{"compound": "Si(100)-(2×1) with every dimer capped by one OH and one H, the OH groups aligned on one side of the row", "system": "O atom (in C4H12O4Ti; bonded to C and Ti; one of 2 alike) of reacted Ti(OMe)4 (turned into C4H13O5Ti (with OH from the slab, on Si)), adsorbate coverage of 0.85 per nm²", "method": "HSE06 ΔSCF on r²SCAN+rVV10 geometries", "remark": "its lab check passed, but had no case like this; the surface is metastable, as it has a lower form; other products may be lower", "core-level O 1s binding energy (from the vacuum level of the adsorbate-free surface, calibrated to one measured line) [eV]": 536.23}